Simulation summary

According to RPBE//rev-vdW-DF2, the reaction CH3OH* + I* → CH3O* + HI* on Mo(321) precovered with 5.4 I per nm² (1.11 nm² cell) (remark: not checked against measurements) has a surface reaction energy ΔE, each adsorbate in its own cell of -0.14 eV. According to r²SCAN+rVV10, the reaction Cl* + H* → HCl(g) (recombinative desorption) at two top atoms that face each other across a trough (In-Cl and As-H) on otherwise clean InAs(110) (1.57 nm² cell) (remark: not checked against measurements) has a reaction energy with products at infinite separation of 1.05 eV, a surface reaction energy excluding product desorption of 0.48 eV and an energy needed to release the adsorbed product into the gas phase of 0.57 eV. At the HSE06-D3(BJ)//r²SCAN+rVV10 with a CCSD(T) cluster correction level, the reaction O-AlEt2* + N2H4 → O-AlEt(NHNH2)* + C2H6 (co-reactant's ligand exchange; following O-H* + AlEt3 → O-AlEt2* + C2H6; the grafted Al is bonded to one O and one OH of the surface) on (101) face of α-cristobalite (SiO₂) bearing 4.9 single silanols (≡Si–OH) per square nanometre (in-plane supercell area of 1.63 nm²) (remark: not checked against measurements) shows a final-state energy with the by-product desorbed, referenced to the isolated reactants of -0.58 eV, an energy change on going from infinitely separated reactants to surface-bound products, before any desorb of -0.82 eV and an energy change on desorption of the product molecule (adsorbed → gas) of 0.24 eV. According to rev-vdW-DF2, the dissociation of adsorbed HCOOH to adsorbed HCOO and H on Rh(111) with 1.9 preadsorbed acetylacetonate ligands per nm² (1.57 nm² cell, acac: acetylacetonate) (remark: not checked against measurements) has a surface reaction energy ΔE, each adsorbate in its own cell of -0.55 eV.